Task: estimate the RPBE result for the rock-salt CsF (110) surface (8.5 Å thick layer).
Answer: electron affinity 0.9 eV

Task: estimate the PET-OMat-S (machine-learned potential) result for Co3 Cu1 (#187).
Answer: energy of formation 0.1 eV per atom

Q: What does DFT-PBEsol give for the Al2 S3 (10-11) surface (#167) (5.0 Å thick layer)?
A: The electron affinity is 4.3 eV.

Q: What does DFT (LDA) give for the Au1 Mg3 (0001) surface (#194) (8.6 Å thick layer)?
A: The density of states within about 0.2 eV of the Fermi level is 0.368 states/eV per atom.

Q: What does DFT-PBEsol give for L12 MnNi3 (Pm-3m)?
A: The density of states within about 0.2 eV of the Fermi level is 1.073 states/eV per atom, the mean Fermi velocity is 2.517 10⁵ m/s, the spin polarisation near the Fermi level is 8.79 % and the largest spin moment on one atom is 3.002 μB.
Experiment gives MnNi3 (Pm-3m) an ordered moment of 3.18 μB (for Mn, ordered alloy, average Mn moment).

Q: What does DFT-PBEsol give for the Ag1 F2 Li1 (10-10) surface (#166) (4.3 Å thick layer)?
A: The mean distance to the nearest neighbour is 1.892 Å, the distance between the film's outermost nuclei is 3.391 Å and the shortest distance between two atoms is 1.729 Å.

Task: estimate the DFT-PBEsol result for a neutral Si vacancy (site 2 of 4) in TiTaSi4 (Amm2) (30-atom cell).
Answer: mean outward shift of the defect site's first shell of neighbours -0.061 Å and largest shift of a host atom 0.273 Å

Q: What does AM05 give for the (010) surface of CoFe (P21/m) (5.9 Å film) (remark: doubtful: it includes the strain energy of another functional's geometry)?
A: The surface energy is 2.9 J/m².

Task: estimate the DFT-PBE result for Cd2 Mg1 O2 S2 Zn1 (#38).
Answer: volume 20 Å³ per atom

Task: estimate the DFT-PBE result for CdI2-type SnSe<sub>2</sub>.
Answer: calculated widest gap near the Fermi level 0.285 eV and calculated gap between filled and empty levels 0.285 eV
Experiment gives it a band gap of 1.0 eV (n-type).

Task: estimate the DFT-PBE result for the (10-10) surface of AuCuSb2 (P-3m1) (7.4 Å film).
Answer: work function 4.2 eV

Q: What does DFT-PBEsol give for the (110) surface of Ti2AgCu (P4mm) (8.9 Å film)?
A: The work function is 4.4 eV.

Q: What does DFT-PBEsol give for Cd3 Cu3 P4 (#215)?
A: The volume is 18 Å³ per atom.

Q: What does DFT-PBE give for a neutral Vac<sub>O</sub> center (next to 1 Mn and 3 V) in Li2 Mn1 O8 V3 (#146) (28-atom supercell)?
A: The mean outward shift of the defect site's first shell of neighbours is -0.020 Å and the largest shift of a host atom is 0.088 Å.

Task: estimate the DFT-PBE result for the Ni3 Pd2 Pt1 Si3 (010) surface (#38) (5.3 Å thick layer).
Answer: surface energy 1.6 J/m²

Q: What does DFT-PBEsol give for the Nb5 V2 (100) surface (#12) (9.3 Å thick layer)?
A: The density of states within about 0.2 eV of the Fermi level is 1.200 states/eV per atom.